Crystal  Space group  System  Method  Remark  Isotropic ²⁹Si hyperfine coupling a [MHz]  Axial ²⁹Si hyperfine coupling b (A∥ = a + 2b) [MHz]
ZrSiO4  I41/amd  La on Zr's site next to a vacancy of O, charge -2, spin 1/2, about Cs symmetry, nucleus: Si with 3 O at 1.69 to 1.72 Å, 3.03 Å from the atom with the most spin  DD-PBE0 on HSE06 geometries  the isotropic part lacks core polarization  -125  -9.26
4H-SiC  -  gallium atom occupying a silicon lattice site neighboring an oxygen atom occupying a carbon lattice site, 4H polytype, charge 0, spin 1/2, on the hexagonal site of Si and the quasi-cubic site of C, about C1 symmetry, nucleus: Si with 4 C at 1.88 to 1.90 Å, 2.88 Å from the atom with the most spin  PBEsol on HSE06 geometries  the isotropic part lacks core polarization  -50.3  -1.51
monoclinic ZrO2  P21/c  Si on Zr's site next to a vacancy of O, charge -1, spin 1/2, on the O site with 3 Zr at a mean 2.09 Å, about C1 symmetry, nucleus: Si with 2 O at 1.69 to 1.72 Å and 1 Zr at 2.77 Å, part of the defect and with the most spin  PBEsol on HSE06 geometries  the isotropic part lacks core polarization  -617  -53.2
diamond cubic Si  -  substitutional platinum dopant neighboring a substitutional tin dopant, charge -1, spin 1/2, about C1 symmetry, nucleus: Si with 1 Pt at 2.31 Å and 3 Si at 2.33 to 2.37 Å, 2.31 Å from the atom with the most spin  r2SCAN on HSE06 geometries  sensitive to the k-mesh; rough, as it's sensitive to the k-mesh; the isotropic part lacks core polarization  -107  -17.7
α-quartz SiO2  -  carbon atom occupying a silicon lattice site neighboring a sulfur atom occupying an oxygen lattice site, charge -1, spin 1/2, about C1 symmetry, nucleus: Si with 4 O at 1.60 to 1.62 Å, 2.92 Å from the atom with the most spin  r2SCAN on HSE06 geometries  a lower, rearranged state exists; the isotropic part lacks core polarization  -37.1  -3.20
zincblende SiGe  -  vanadium interstitial defect, an ordered alloy, charge +1, spin 2, about Td symmetry, nucleus: Si with 4 Ge at 2.40 Å, 9.91 Å from the atom with the most spin, mean of 12 alike  PBEsol on HSE06 geometries  the ground state is unsure; not a gapped ground state in this method; the isotropic part lacks core polarization  -0.66  -0.06
hafnon (HfSiO4)  -  lanthanum atom occupying a hafnium lattice site, charge 0, spin 1/2, about C1 symmetry, nucleus: Si with 4 O at 1.61 to 1.66 Å, 2.85 Å from the atom with the most spin  r2SCAN on HSE06 geometries  the defect's images may have set the spin's place; the isotropic part lacks core polarization  13.2  -0.50
Si2N2O  Cmc21  Cr on Si's site, charge 0, spin 1, about C1 symmetry, nucleus: Si with 1 O at 1.62 Å and 3 N at 1.72 Å, 3.06 Å from the atom with the most spin  PBEsol on HSE06 geometries  the isotropic part lacks core polarization  -15.1  -1.24
wurtzite GaN  -  iron atom occupying a gallium lattice site neighboring a silicon atom occupying a gallium lattice site, charge +1, spin 5/2, about C1 symmetry, nucleus: Si with 4 N at 1.77 to 1.79 Å, part of the defect, 3.18 Å from the atom with the most spin  HSE06  the isotropic part lacks core polarization  -1.97  -0.47
beta-Si3N4  P6_3/m, no. 176  vanadium atom occupying a silicon lattice site, charge 0, spin 1/2, about Cs symmetry, nucleus: Si with 4 N at 1.71 to 1.74 Å, 3.01 Å from the atom with the most spin  PBEsol on HSE06 geometries  the isotropic part lacks core polarization  -31.1  -1.56
2H-AlN  -  silicon atom occupying an aluminum lattice site neighboring an yttrium atom occupying an aluminum lattice site, charge 0, spin 1/2, about C1 symmetry, nucleus: Si with 4 N at 1.76 to 1.87 Å, part of the defect and with the most spin  DD-PBE0 on HSE06 geometries  the isotropic part lacks core polarization  -85.4  -19.2